DFT results

Formula, Symmetry, System, Theory, Remark, Result
KGaPo₂, "I4/mcm, #140", "(101) surface, 8.2 Å thick film", r2SCAN, -, electron affinity 3.4 eV
Ga₅AlP₂Sb₄, "P1, #1", "neutral point defect V_Ga (site 2 of 3), 24 atoms per supercell, pure elements as reference", HSE06, doubtful: it includes the strain energy of another functional's geometry, formation energy 3.3 eV
Hg4ZnS5, I-4m2, "(100) surface, 8.1 Å film", SOGGA, -, electron affinity 4.6 eV
Ir₃Cu₂ intermetallic, "R3̄m, #166", "(101̄1) surface, 9.2 Å thick film", r2SCAN+SOC, doubtful: it includes the strain energy of another functional's geometry, surface energy 2.6 J/m²
strontium osmium rhodium oxide Sr₂OsRhO₆, "R3̄, #148", -, HSE06, -, magnetic moment 0.3 μB per atom
Sr2Ni2As2N, C2/m, "Ge substituting for As, 1 in 8", PBEsol, -, density of states within about 0.4 eV of the Fermi level 0.593 states/eV per atom
rubidium antimonide RbSb₂, "C2/m, #12", "(110) surface, 8.0 Å thick film", mBEEF, -, ionization energy 3.4 eV
Pd₃Au₂In₂Sn intermetallic, "R3m, #160", -, PET-OMAD-S (machine-learned potential), -, elastic constant C11 138.9 GPa; elastic constant C12 138.9 GPa; elastic constant C13 89.30 GPa; elastic constant C33 84.47 GPa; elastic constant C44 11.38 GPa
vanadium copper oxide VCu₃O₆, "Cmc2₁, #36", "(100) surface, 7.9 Å thick film", r2SCAN, -, largest spin moment on one atom 0.679 μB
YRuSn₂ intermetallic, "Cmcm, #63", "(001) surface, 14.7 Å thick film", r2SCAN, -, density of states within about 0.2 eV of the Fermi level 0.493 states/eV per atom
Mg₆RhAg intermetallic, "I4/mmm, #139", "(100) surface, 6.8 Å thick film", PBEsol, -, work function 3.8 eV
Mg₇In intermetallic, "C2/m, #12", "point defect Ag_In, on 1 of 4 sublattice sites", r2SCAN+SOC, doubtful: it includes the strain energy of another functional's geometry, substitution energy 0.2 eV
Hg4S3Te, Pm, -, r2SCAN, -, volume 28 Å³ per atom
barium niobium silver oxide BaNb₆AgO₉, "Cm, #8", small pair separation, HSE06, -, density of states within about 0.4 eV of the Fermi level 0.150 states/eV per atom
SrTeO₄, "Pbcn, #60", "(100) surface, 8.4 Å thick film", HISS, doubtful: it includes the strain energy of another functional's geometry, surface energy 1.0 J/m²
MgZrRhIn intermetallic, "F4̄3m, #216", "neutral point defect Mg_Rh, 32 atoms per supercell, pure elements as reference", HSE06, doubtful: it includes the strain energy of another functional's geometry, formation energy 4.1 eV
pyrite-type MgO₂, -, "(110) surface, 6.8 Å thick film", mBEEF, -, ionization energy 5.6 eV
Pd2GeSi, P4mm, -, HSE06, -, density of states within about 0.4 eV of the Fermi level 0.223 states/eV per atom
BaAsP₂, "P1̄, #2", -, PBEsol, -, transverse speed of sound in a polycrystal 2.296 km/s; elastic Debye temperature 260.8 K
ZrCo₄Pd intermetallic, "F4̄3m, #216", -, r2SCAN+rVV10, -, density of states within about 0.4 eV of the Fermi level 1.015 states/eV per atom; spin polarisation near the Fermi level -63.34 %; largest spin moment on one atom 1.811 μB
rubidium tin indium chloride RbSnInCl₆, "P312, #149", -, optB88-vdW, -, electron effective mass 1.35 electron masses
neptunium palladium germanide NpPd₂Ge₂, "I4/mmm, #139", "(100) surface, 4.1 Å thick film", LDA, -, magnetic moment 0.8 μB per atom
B5N4P, I-4, "(100) surface, 12.1 Å film", HSEsol, -, electron affinity 4.1 eV
4Hb-TaSe₂, "P6₃/mmc, #194", "point defect Au_Ta (site 2 of 2), on 1 of 12 sublattice sites", r2SCAN+D3(BJ), -, density of states within about 0.4 eV of the Fermi level 0.544 states/eV per atom